Simulation summary

β-Si₃N₄ (101̄0) surface without adsorbates, Cl atom (in Cl2Si; bonded to Si; one of 2 alike) of reacted SiCl4 (split into Cl2Si (on N) and 2 × Cl (on Si)), at a coverage of 0.76/nm² by HSE06 ΔSCF on r2SCAN+rVV10 geometries (remark: its lab check passed, but had no case like this; other products may be lower) -> Cl 2p3/2 binding energy (referenced to the vacuum level of the adsorbate-free surface, calibrated to one measured line) 205.71 eV